Computed values

We ran B3LYP-D4/C-PCM on the third transition state in the aqueous cleavage of the Si-O bond of Si(CH2OH)(OH)2-OSiH3 (a cluster model of a low-k film or a silane's monolayer) by HF (3 further explicit waters, etchant at 1 mol/L, associative path; at this point: Si-O breaks) and found that its Si-O bond distance (bond to the leaving group) is 2.154 Å and its magnitude of the imaginary wavenumber is 70 cm⁻¹.
We ran rev-vdW-DF2 on COOH adsorbed on Mo(110) already carrying 3.6 PF3 adsorbates per square nanometre (surface cell area 1.12 nm²) and found that its Bader charge on the adsorbate (net) is -0.72 e, its work function change upon adsorption, ΔΦ is 0.17 eV and its largest harmonic frequency of the adsorbed species is 3501 cm⁻¹.
We ran HSE06 on the Si-for-C substitution in the near-interface region of the SiO2/4H-SiC(1-100) stack (in 4H-SiC, 2.1 Å from interface 2, site coordinated by 4 Si) (remark: one site in one model; its depth differs with its charge; this method missed its lab check) and found that its A_iso(29Si) of the atom with the highest spin population, q = +3 is -376.2 MHz.
When an O atom (bonded to 3 Ga at 1.83 to 2.02 Å) in amorphous In-Ga oxide (In:Ga = 1:5) (defect-free, quenched sample 6) is calculated with HSE06 on r²SCAN geometries (remark: such values missed their lab check; a learned potential made the glass), the C_Q (e²qQ/h) of ¹⁷O is 4.25 MHz.
We ran ωB97M-V//ωB97X-D3(BJ) on gaseous La(NH2)(OiPr) (name: amido(isopropoxo)lanthanum) (remark: not checked against measurements) and found that its adiabatic ionization potential is 4.67 eV.
We ran HISS on defect complex of an oxygen vacancy and an added nitrogen atom near the a-Al2O3/a-InGa3Zn2O8 heterointerface (0.4 Å into the a-Al2O3 from interface 2) (remark: one site in one model; includes a wider rearrangement of the stack; a lower structure may be missing; the defect moves or rebonds away from this site; an unsure charge correction; not checked against measurements) and found that its DFT reaction energy of passivation against N2 molecules, EF at mid-gap in amorphous InGa3Zn2O8 (negative values exothermic) is 0.69 eV.
When Nb on C's site in Si2CN4 (space group Aea2) is calculated with r2SCAN, the r_min(Nb–N), charge state q = -1 is 1.84 Å, the displacement of Nb from the lattice site in charge state -1 is 1.23 Å, the r_min(Nb–N), charge state q = -2 is 1.85 Å, the displacement of Nb from the lattice site in charge state -2 is 1.25 Å, the r_min(Nb–N), charge state q = -3 is 1.83 Å and the displacement of Nb from the lattice site in charge state -3 is 1.30 Å.
We ran ωB97M-V/SMD//B3LYP-D4 on the first transition state in the aqueous cleavage of the Si-O bond of Si(OH)3-OB(OH)2 (a cluster model of borosilicate glass) by H2PO4⁻ (3 further explicit waters, etchant at 1 mol/L, associative path; at this point: Si-O forms) and found that its Wiberg bond order between the central Si and the leaving O is 0.60, its partial charge on the central Si from IAO population analysis is 1.90 e, its IAO charge on the leaving O is -0.88 e and its Wiberg index of the developing Si···O bond is 0.24.
We ran HSE06 on Ir incorporated on the Ga sublattice (Ir_Ga) in zincblende gallium arsenide (space group F-43m, no. 216) (charge 0, spin 1, about Cs symmetry, nucleus: As with 1 Ir at 2.41 Å and 3 Ga at 2.46 to 2.47 Å, 2.41 Å from the atom with the most spin) (remark: the ground state is unsure; the isotropic part lacks core polarization; in a test radical the isotropic part was over 25% off the all-electron value) and found that its ⁷⁵As isotropic hyperfine coupling constant a_iso is 110 MHz and its axial hyperfine interaction parameter b for ⁷⁵As (where A∥ = a + 2b) is 18.1 MHz.
When the reaction CH3N(CH2)CH2CH(CH3)O* → CH3NCH2CH(CH3)O* + CH2* on Al/Cu-terminated θ-CuAl2(101) is calculated with r²SCAN+rVV10//rev-vdW-DF2 (remark: the same calculation in rev-vdW-DF2 missed its lab check; the surface itself rearranges), the forward activation barrier from the adsorbed reactant is 1.09 eV.
When the loss of one H atom from adsorbed Ir(CH2CHCH2)3 to the Ir(111) surface, leaving Ir(CH2CHCH2)2(CH2CHCH)* and H*, at a NH precoverage of 5.6 per nm² (surface cell area 1.61 nm²) is calculated with r²SCAN+rVV10//rev-vdW-DF2 (remark: the same calculation in rev-vdW-DF2 missed its lab check on clean surfaces' barriers; the layer has a lower arrangement that the search missed; the search may have missed a lower arrangement of the layer), the forward activation barrier from the adsorbed reactant is 0.68 eV and the apparent activation energy relative to the gas-phase reactant is -0.27 eV.
We ran transition-state theory on HSE06-D3(BJ)//r²SCAN+rVV10 on the reaction Al(CH3)3(g) → Al(CH3)2* + CH3* (dissociative adsorption; Al(CH3)2 goes to the Sb atom and CH3 to the Ga atom) at two bonded surface atoms (bare Ga and bare Sb) on unpassivated clean GaSb(110) surface (1.58 nm² surface cell) (remark: r2SCAN+rVV10 missed its lab check on barriers) and found that its lg(r/s⁻¹) per free surface site, gas → TS, 1 Torr, 550 °C is 4.6, its lg(r/s⁻¹) per free surface site, gas → TS, 1 Torr, 700 °C is 3.9, its log10 of the surface reaction rate constant in s⁻¹, starting from the adsorbed state, at 400 °C is 11.6, its log10 of the surface reaction rate constant in s⁻¹, starting from the adsorbed state, at 550 °C is 11.8 and its log10 of the surface reaction rate constant in s⁻¹, starting from the adsorbed state, at 700 °C is 11.9.